Computed values

Zn3CdMg2S6 (#8), V_S× (next to 4 Zn), 24-atom cell, chemical potentials of the pure elements by r2SCAN+SOC => formation enthalpy 4.28 eV
chalcopyrite GaCuS2 (#122), Ti_Ga, Ti doping level: 25% by PBEsol+U => net μ_spin per cell 1 μB, largest atomic spin magnetic moment 0.776 μB